DFT results

MoNbTaZrS8 [Pmm2] / r2SCAN+D3(BJ) / electron spin polarization in an energy window around EF: 20.77 % / modulus of rigidity (Hill average): 27.53 GPa / modulus of elasticity (Hill average): 70.09 GPa / highest spin moment of any atom: 0.438 μB / mixing energy relative to ZrTa2MoS8 and ZrNb2MoS8 in the Pmm2 structure: 2.133 meV/atom / polycrystalline Poisson's ratio ν (Hill average): 0.273